Computed values

Task: estimate the r²SCAN result for the Ba₄Sn₂RuO₁₀ (001) surface [I4/mmm, no. 139].
Answer: surface energy 0.51 J/m²

Q: What does r2SCAN+rVV10 give for AgMg₃GaTe₅ [C222, no. 21]?
A: The shear modulus is 14 GPa and the Young's modulus is 39 GPa.

Task: estimate the r²SCAN result for Ca₇Bi₂S₁₀ [P1̄, no. 2].
Answer: bulk modulus 55 GPa

Task: estimate the r²SCAN result for Zr₅Ge₃Te [C2/c, no. 15].
Answer: energy of formation -0.93 eV per atom

Q: What does r²SCAN give for Li₄CaCr₃O₁₂ [I4̄2d, no. 122]?
A: The volume is 11.3 Å³ per atom.

Task: estimate the r2SCAN+rVV10 result for LaSbSe [P4/nmm, no. 129].
Answer: surface energy of the lowest termination of the easiest face 0.65 J/m² and work function of the lowest termination of the easiest face 4.95 eV

Q: What does r2SCAN+rVV10 give for IrPt4Cu9Ga2 [P4/mmm]?
A: The energy of formation is -0.18 eV per atom.

Q: What does r2SCAN+U give for Sr7CrTa4V4O24 [P-42m] (remark: the magnetic order is undecided)?
A: The net moment is 0.10 μB per atom.

Q: What does r²SCAN give for the (311) surface plane of eta-phase (Nb₃Ni₂Si) (spin-restricted)?
A: The surface energy is 2.64 J/m².

Q: What does r2SCAN+rVV10 give for the Er₂RhSi₃ (113) surface [Fddd, no. 70]?
A: The surface energy is 1.69 J/m².

Q: What does r²SCAN give for Nb9O [Im-3m]?
A: The net moment is 0.00 μB per atom.

Q: What does r²SCAN give for Mg₇MnScGa₈Al₇O₃₂ [P1, no. 1]?
A: The volume is 9.9 Å³ per atom.

Q: What does r2SCAN+rVV10 give for (HCl)(PF₅)₇ [Amm2, no. 38]?
A: The net moment is 0.00 μB per atom.

Task: estimate the r²SCAN result for the Bi₅Nb₃O₁₆ (110) surface [P2, no. 3].
Answer: surface energy 0.82 J/m²

Q: What does r²SCAN give for LiAc₂AgO₄ [P2₁, no. 4]?
A: The energy of the cheapest swap of two unlike atoms is -0.40 eV.

Q: What does r2SCAN+rVV10 give for Mg₂Sn₅Se₁₂ [P2/m, no. 10]?
A: The volume is 25.9 Å³ per atom.